non-attaching electron-impact ion-pair formation Pt(CO)2(py) → Pt(CO)2⁻ + pyridine⁺ in the gas phase, py: pyridine | B2GP-PLYP-D3(BJ)//ωB97X-D3(BJ) (remark: not checked against measurements) | thermodynamic energy threshold E_thr at 0 K: 8.97 eV
amorphous Ga-Zn oxide (Ga:Zn = 1:5), O atom (neighbours Zn at 1.93 Å (which has 3 O), Zn at 1.97 Å (4 O), Zn at 2.01 Å (4 O), Zn at 2.02 Å (4 O); 2.79 Å from the defect) at an O vacancy (charge 0; the missing O was bonded to 5 Zn; nearest metals Zn at 1.9 Å, Zn at 2.0 Å, Zn at 2.1 Å, Zn at 2.4 Å and Zn at 2.6 Å) | HSE06 on r²SCAN geometries (remark: such values missed their lab check; a learned potential made the glass) | C_Q (e²qQ/h) of ¹⁷O: -3.42 MHz | η (EFG): 0.72
bare AlN(10-10), reaction N2H4 → NHNH2* + H* (dissociative adsorption), 0.93 nm² cell | HSE06-D3(BJ)//r²SCAN+rVV10 (remark: not checked against measurements) | adsorption energy of the reactant before it reacts (negative values mean binding): -2.65 eV | reaction energy from separated reactants to product: -3.30 eV | reaction energy at the most stable site found, from separated reactants to product: -3.70 eV
substitutional N on an O site with added F near the amorphous SiO2/amorphous InGaZnO4 interface, 1.3 Å into the amorphous InGaZnO4 from interface 1 | DFT-HSE06 (remark: one site in one model; a metastable level; the glass itself may hold the carrier; includes a wider rearrangement of the stack; an unsure charge correction; its depth differs with its charge; this method missed its lab check) | +6/+5 CTL referenced to the VBM of amorphous InGaZnO4: 1.98 eV | +5/+4 CTL referenced to the VBM of amorphous InGaZnO4: 0.00 eV | +4/+3 CTL referenced to the VBM of amorphous InGaZnO4: 2.43 eV | +2/+1 CTL referenced to the VBM of amorphous InGaZnO4: 2.60 eV
dangling bond of C3≡Si• type near the Al2O3/4H-SiC(0001) interface, 0.9 Å into the 4H-SiC from interface 1, the Si face, (0001), of 4H-SiC against Al2O3, total charge -1, reaction: among the atoms of Si-H + H in a bond of the channel, a step that breaks C-H, Si-H, O-Al and Al-O and forms Si-C, Si-H, O-Al, Al-O, Al-H, Al-O, O-Al and Al-H | DFT-r2SCAN (remark: one path at one site in one model; a more direct path may be much lower; more than one step, with one saddle converged; not checked against measurements) | energy of the transition state relative to the neutral dangling bond alone, H2 in the gas and an electron at the conduction edge of 4H-SiC: 2.49 eV
Zr(NMe2)4 adsorbed on aminated monoclinic HfO2(001), with 3.8 bridging NH2 and 3.8 bridging OH per nm², coverage 0.95 per nm², intact | r²SCAN+rVV10 (remark: not checked against measurements; partly dissociated, with a bond stretched by over 18%; the surface is metastable, as it has a lower form) | adsorption energy, negative when adsorption is favourable: -1.59 eV
(-111)-oriented monoclinic ZrO2 after surface hydroxylation (4.5 × 10¹⁴ OH/cm² in bridging sites), Hf atom (bonded to 6 C and 2 Cl, and to 2 O of the surface) of intact adsorbed HfCp2Cl2, coverage 0.75 per nm² | r²SCAN ΔSCF on r²SCAN+rVV10 geometries (remark: its lab check passed, but had no case like this; partly dissociated, with a bond stretched by over 18%; its calibration, in a metal, may not carry over; at best metastable, as a reacted form is lower; a bond of the surface opens; less sure for a transition metal in a compound) | BE(Hf 4f7/2) relative to E_vac of the surface prior to adsorption (single-line experimental calibration): 21.24 eV
amorphous In-Zn mixed oxide with a molar In-to-Zn ratio of 2:1, Zn atom (bonded to 4 O; 3.97 Å from the defect) at an O vacancy holding one H (charge +1; as H on metal; the missing O was bonded to 4 In; nearest metals In at 1.9 Å, In at 2.4 Å, In at 2.4 Å, In at 2.8 Å and Zn at 3.5 Å) | HSE06 on r²SCAN geometries (remark: such values missed their lab check; a learned potential made the glass) | C_Q(⁶⁷Zn): -14.5 MHz
TaN (space group P-6m2), Pd on Ta's site | DFT-r2SCAN | Pd Bader charge: 0.00 e | local magnetic moment on Pd: 0 μB | V_rel: 0.9 Å³ | closest Pd-N contact: 2.32 angstrom | closest Pd-Ta contact: 2.73 angstrom
P on Ni's site in amorphous Ni60Nb40, mean over sites | PBEsol on r²SCAN geometries (remark: the same calculation in r2SCAN missed its lab check; a learned potential made the glass; some hops differ from the host atom's; only 2 sites gave a value; sites were chosen for an easy hop of the host's atom) | activation energy of the vacancy hop relative to that of Ni itself (difference in barriers minus vacancy binding): -0.25 eV
Q³ α-cristobalite SiO2(101) surface (4.9 SiOH nm⁻²), band of the O-H stretch of OH bonded to Zr (the 3rd highest in wavenumber of 3 such; one mode per cell) at the reacting site before the step Zr-O-H* + HfCl4 → Zr-O-HfCl3* + HCl (earlier: ZrCl4 binds at O-H and loses Cl as HCl, then H2O replaces the grafted group's Cl with OH, releasing HCl (three times)), 1.6 nm² cell | rev-vdW-DF2 (remark: such values missed their lab check in r2SCAN+rVV10) | ω_harm: 3678 1/cm
LiNbO3 (space group R3c), cleavage on the (10-11) plane, LiNbO3-type structure, with a stepped cut in a cell of 5.50 × 9.11 Å at 94° | r²SCAN+rVV10 on r²SCAN geometries (remark: not checked against measurements; may depend on the slab's thickness; the slab may have begun to change phase, so it may depend on the thickness) | relaxed cleavage energy (sum over both faces, most stable structure found in r2SCAN): 2.60 J/m²
gas-phase reaction MoH2Cp2 + Si(OH)(CH3)(OSiH3)2 → MoH(OSi(CH3)(OSiH3)2)Cp2 + H2, second reactant: a molecular model of a silanol beside a methyl; surface modeled: a low-k organosilicate | r²SCAN-D4//ωB97X-D3(BJ) (remark: not checked against measurements) | enthalpy of reaction at 298 K: -14.9 kJ/mol
N on O's site with added H near the interface of amorphous HfO2 on amorphous InGa3Zn2O8, 0.6 Å into the amorphous InGa3Zn2O8 from interface 1 | HISS (remark: one site in one model; the glass itself may hold the carrier; the passivant doesn't stay bonded at the defect; includes a wider rearrangement of the stack; the same calculation in HSE06 missed its lab check) | +5/+4 CTL referenced to the VBM of amorphous InGa3Zn2O8: 2.88 eV | +5/0 CTL referenced to the VBM of amorphous InGa3Zn2O8: 2.92 eV | +4/0 CTL referenced to the VBM of amorphous InGa3Zn2O8: 2.93 eV
amorphous multicomponent oxide with In, Ga and Zn cations in a mole ratio of 1:2:1, O atom (bonded to 1 In and 2 Ga at 1.82 to 2.28 Å), defect-free, quenched sample 6 | r²SCAN with semicore states (remark: such values missed their lab check; a learned potential made the glass) | C_Q (e²qQ/h) of ¹⁷O: 4.35 MHz
Si-H bond oxidation by H2SO5 in water (SiGe cluster model Si(GeH3)3-H), 3 further explicit waters, etchant at 1 mol/L, its parts already together, one-step oxidation | ωB97M-V/SMD//B3LYP-D4 (remark: this method missed its lab check; B3LYP-D4 and ωB97M-V disagree, so the saddle may be misplaced; probably too high, as this functional overestimates saddles with a long O-O bond) | Gibbs free energy of activation ΔG‡ at 25 °C for the greatest climb from the reactants or any previously reached minimum: 135.8 kJ/mol | log10 k (Eyring, per bond, k in s⁻¹, 25 °C, 1 M preassociated etchant): -11.0